Calculations on TaW3Mo4 [Pmmm] with r2SCAN yield a nearest neighbours (W–Mo) of 2.71 Å and a nearest neighbours (Ta–Mo) of 2.75 Å.

Calculations on Ce2Ir2Pb [P4/mbm] with r2SCAN yield a nearest neighbours (Ce–Ir) of 2.84 Å and a nearest neighbours (Ir–Pb) of 3.04 Å.

With r2SCAN, we obtain for Ba3H5Br [Cmcm] a nearest neighbours (Ba–H) of 2.60 Å and a nearest neighbours (Ba–Br) of 3.44 Å.

Calculations on NaLiSn2Br6 [R3, rhombohedral] with r²SCAN+rVV10 yield a nearest neighbours (Li–Br) of 2.69 Å, a nearest neighbours (Sn–Br) of 2.82 Å and a nearest neighbours (Na–Br) of 2.84 Å.

With r2SCAN, we obtain for SrCuBe2F8 [C2/m, monoclinic] a nearest neighbours (Be–F) of 1.54 Å, a nearest neighbours (Cu–F) of 1.85 Å and a nearest neighbours (Sr–F) of 2.48 Å.

With r²SCAN+rVV10, we obtain for SrLa5Te6 [C2/m, monoclinic] a nearest neighbours (La–Te) of 3.23 Å and a nearest neighbours (Sr–Te) of 3.24 Å.

With r²SCAN+rVV10, we obtain for C34H26O4 [P-1, triclinic] a nearest neighbours (C–H) of 1.08 Å, a nearest neighbours (C–C) of 1.22 Å and a nearest neighbours (C–O) of 1.22 Å.

With r²SCAN+rVV10, we obtain for C9H14O4S [P-1, triclinic] a nearest neighbours (C–H) of 1.08 Å, a nearest neighbours (C–O) of 1.21 Å, a nearest neighbours (O–S) of 1.43 Å and a nearest neighbours (C–C) of 1.47 Å.

Calculations on K3LiHf2S6 [C2/m] with r2SCAN yield a nearest neighbours (Hf–S) of 2.57 Å, a nearest neighbours (Li–S) of 2.71 Å and a nearest neighbours (K–S) of 3.06 Å.

Calculations on K8Br5Cl3 [R-3m, rhombohedral] with r²SCAN+rVV10 yield a nearest neighbours (K–Cl) of 3.16 Å and a nearest neighbours (K–Br) of 3.21 Å.

Calculations on Sn2Sb [I4/mmm] with r²SCAN+rVV10 yield a nearest neighbours (Sn–Sb) of 3.19 Å.

Calculations on Y2Co4Si3P [P4mm, tetragonal] with r2SCAN yield a nearest neighbours (Co–P) of 2.22 Å, a nearest neighbours (Co–Si) of 2.25 Å, a nearest neighbours (Y–P) of 2.99 Å and a nearest neighbours (Y–Si) of 3.00 Å.

With r²SCAN+rVV10, we obtain for Rb3TeSe2 [P-62m, hexagonal] a nearest neighbours (Se–Se) of 2.43 Å, a nearest neighbours (Te–Te) of 2.78 Å and a nearest neighbours (Rb–Se) of 3.40 Å.

With r²SCAN+rVV10, we obtain for Rb3TcCl7 [Cm] a nearest neighbours (Tc–Cl) of 2.35 Å and a nearest neighbours (Rb–Cl) of 3.20 Å.

Calculations on Sc4P3 [R-3m, rhombohedral] with r2SCAN yield a nearest neighbours (Sc–P) of 2.56 Å.

With r²SCAN+rVV10, we obtain for Rb3VTe3Se [R3m, rhombohedral] a nearest neighbours (V–Se) of 2.24 Å, a nearest neighbours (V–Te) of 2.53 Å and a nearest neighbours (Rb–Se) of 3.30 Å.